Compound	Case	Method	Remark	Stable charge with the Fermi level at the VBM of GaAs [e]	Stable charge with the Fermi level at the CBM of GaAs [e]
gallium on the arsenic site near the HfO2/GaAs(110) interface	interface 1, upper (110) surface of GaAs adjoining HfO2: site 5.2 Å within GaAs, bonded to 4 Ga	hybrid DFT (HSE06)	one site in one model; shallow levels aren't counted	1	-2
As vacancy near the interface of Al2O3 on As-terminated GaAs(001)	interface 1 (Al2O3 on the upper As-terminated (001) face of GaAs), 0.7 Å into GaAs, bonded to 2 Al + 2 Ga	DFT (r2SCAN)	one site in one model; shallow levels aren't counted; includes a wider rearrangement of the stack; the defect moves or rebonds away from this site	0.00	-1